Computed values

Mg-Rh-Zn compound MgRhZn (I4/mmm, #139); PET-OMat-S (machine-learned potential); bulk modulus B0 84 GPa
Pd-Ag-Au compound Pd₅AgAu₂ (Cmmm, #65); DFT-PBEsol; bulk modulus B0 185 GPa
Ni₃Sb (nickel antimonide) (I4/mmm, #139); DFT-PBEsol; bulk modulus B0 191 GPa
ZrFeH (zirconium iron hydride) (Pmma, #51); DFT-PBEsol; bulk modulus B0 160 GPa
Mn-Fe-Co-Pd compound MnFeCo₃Pd₃ (C2/m, #12); MACE-MPA-0 (machine-learned potential); bulk modulus B0 162 GPa
Sc₂AlIn₃N₆ (scandium aluminum indium nitride) (P31m, #157); PET-MAD-S 1.6 (machine-learned potential); bulk modulus B0 149 GPa
Pd₃Au₃InSb (palladium gold indium antimonide) (Pm, #6); DFT-PBEsol; bulk modulus B0 153 GPa
Ba2Pd6GaAs (R-3m); PET-MAD-S 1.6 (machine-learned potential); bulk modulus B0 91 GPa
half-Heusler TiNiGe (F-43m); SevenNet-0 (machine-learned potential); bulk modulus B0 143 GPa
LaNiRuGe2 (F222); DFT-r2SCAN; bulk modulus B0 117 GPa
Ag-Cu-Ni-Sn compound AgCuNiSn (R3̄m, #166); DFT-PBEsol; bulk modulus B0 139 GPa
YTaO₄ (yttrium tantalum oxide) (I4₁/amd, #141); MACE-MPA-0 (machine-learned potential); bulk modulus B0 130 GPa
Ti-Fe-Co compound Ti₇Fe₅Co (Cm, #8); EAM (force field); bulk modulus B0 146 GPa
CuAg3Ge2S6 (P1); PET-OMAD-S (machine-learned potential); bulk modulus B0 64 GPa
Ir-Cu-Pd compound Ir₂CuPd (F222, #22); DFT-PBEsol; bulk modulus B0 286 GPa
Ca-Pd-Cu-Ga compound CaPdCuGa₂ (I4̄m2, #119); PET-MAD-S 1.6 (machine-learned potential); bulk modulus B0 81 GPa